Computed values

| formula | space group | functional | result |
|---|---|---|---|
| tetragonal MgLi2H4 | P4122 | DFT-r2SCAN | volume 9.8 Å3/atom |
| TaTc | Pm-3m | DFT-PBEsol | electrical resistivity at 300 K 3.7 μΩ-cm |
| monoclinic CaScO4B | P21/m | DFT-r2SCAN | magnetization M 0.00 μ_B/atom |
| tetragonal ScInP2O8 | I-4m2 | DFT-r2SCAN | proportion of κ_L due to wave-like phonon tunnelling at room temperature (Boltzmann equation, r2SCAN) 4 %; max-to-min anisotropy ratio of the phonon thermal conductivity at room temperature from r²SCAN BTE calculations 1.26; minimum over directions of the lattice thermal conductivity κ_l at room temperature from r2SCAN Boltzmann transport 8.75 W/m-K; mean relative phonon linewidth at room temperature (BTE, r2SCAN) 1.4 %; r2SCAN Boltzmann-transport lattice thermal conductivity κ_l along the best-conducting direction at room temperature 11.00 W/m-K; mean free path above which phonons carry half of the heat at room temperature (Boltzmann transport, r²SCAN) 29.9 nm |
| 3R-Lu2CCl2 | - | r2SCAN+rVV10 | separation ΔE between the top valence band and the next lower band at the hole band edge 0.00 eV; smallest splitting between the lowest and next conduction bands near the conduction band minimum 3.45 eV; smallest energy separation to the next band among states near the valence band maximum 0.00 eV; splitting between the spin-up and spin-down conduction band minima 0.00 eV; depth of the highest opposite-spin valence state below the valence band maximum 0.00 eV; mean in-plane effective mass of electrons m_e* 0.34 m_0 |
| orthorhombic Zn11Tm3 | Immm | a learned potential, Reuss's bound at 300 K, on a structure that the potential relaxed and DFT didn't | Reuss bulk modulus at room temperature from a machine-learning interatomic potential 77.5 GPa |
| Ti2O3 | Pbcn | DFT-r2SCAN | maximum atomic magnetic moment μ_max 0.65 μB; magnetic polarization J 0.45 T; magnitude of the spin polarisation P at the Fermi energy 59 %; energetic preference for ferromagnetism over the lowest-lying alternative ordering 8 meV per magnetic atom |
| orthorhombic GaMgLi | Cmcm | r2SCAN, for the best-conducting or the mean polarisation | lowest plasmon resonance energy (max-conductivity or avg. polarization) 12.47 eV |
| trigonal Bi2O2Se | P-3 | G₀W₀@r2SCAN (with r2SCAN's spin-orbit coupling added) | smallest direct bandgap in single-shot GW (G₀W₀) with spin–orbit effects 2.09 eV; lowest direct bandgap relative to the fundamental bandgap (one-shot GW with spin-orbit interaction) 0.14 eV |
| Li4MnZr2I12 | P-31m | r2SCAN+rVV10 | formation energy per atom -1.09 eV atom⁻¹ |
| orthorhombic SnPtSe | Pca21 | DFT-r2SCAN | average lattice thermal conductivity κ_L at room temperature without isotope scattering (Boltzmann transport equation, r2SCAN) 9.97 W/m-K; four-phonon scattering rate of heat-carrying phonons normalized to their total rate at room temperature (Boltzmann equation, r2SCAN functional) 3 % |
| NH3F8 | R3m | DFT-HSE06 | computed smallest valence-to-conduction band separation at the same k-point 6.65 eV |